First-principles data

We ran r²SCAN+rVV10 on tricarbonyl(1,3-cyclohexadiene)ruthenium adsorbed on a full inhibitor layer of aniline (bound by aniline → C6H6N* + ½ H2; 4.5 per nm²), less one molecule per cell, on clean TiN(100) surface (in-plane cell area 1.78 nm²) and found that its shortest distance from the molecule's H to an inhibitor's C is 2.58 Å, its height of the precursor's Ru above the undisturbed layer's top heavy atom is 2.2 Å and its net Bader charge of the adsorbed molecule is -0.03 e.
When (cyclopentadienyl)tris(dimethylamido)zirconium adsorbed on a full inhibitor layer of aniline (bound by aniline + OH* → C6H6N* + H2O; 4.2 per nm²), less one molecule per cell, on a-HfO$_2$ slab with 6.7 surface OH per nm² (in-plane cell area 1.19 nm²) is calculated with r²SCAN+rVV10 (remark: one patch of a glass that a learned potential made), the shortest distance from the molecule's H to an inhibitor's C is 2.69 Å, the height of the precursor's Zr above the undisturbed layer's top heavy atom is 1.7 Å and the net Bader charge of the adsorbed molecule is 0.00 e.
When tricarbonyl(1,3-cyclohexadiene)ruthenium adsorbed on a full inhibitor layer of acetic acid (bound by AcOH + NH2* → C2H3O2* + NH3; 4.3 per nm²) on non-crystalline Si$_3$N$_4$ with 4.3 surface NH$_2$ and 4.3 surface NH per square nanometer (in-plane cell area 1.16 nm²) is calculated with r²SCAN+rVV10 (remark: one patch of a glass that a learned potential made; the slab has a lower form), the shortest distance from the molecule's H to an inhibitor's C is 2.70 Å, the height of the precursor's Ru above the undisturbed layer's top heavy atom is 1.4 Å and the net Bader charge of the adsorbed molecule is 0.00 e.
We ran r²SCAN+rVV10 on dicarbonyl(methylcyclopentadienyl)(nitrosyl)molybdenum adsorbed on a full inhibitor layer of aniline (bound by aniline → C6H6N* + ½ H2; 2.7 per nm²) on pristine W(110) (in-plane cell area 1.48 nm²) and found that its shortest distance from the molecule's H to an inhibitor's C is 2.58 Å, its height of the precursor's Mo above the undisturbed layer's top heavy atom is 1.2 Å and its net Bader charge of the adsorbed molecule is -0.04 e.
When tris(tert-butoxy)(hydroxy)silane adsorbed on a full inhibitor layer of butanethiol (bound by BuSH → C4H9S* + ½ H2; 5.9 per nm²) on bare Mo(110) (1.54 nm² cell) is calculated with r²SCAN+rVV10, the shortest distance from the molecule's H to an inhibitor's C is 2.60 Å, the height of the precursor's Si above the undisturbed layer's top heavy atom is 3.1 Å and the net Bader charge of the adsorbed molecule is 0.00 e.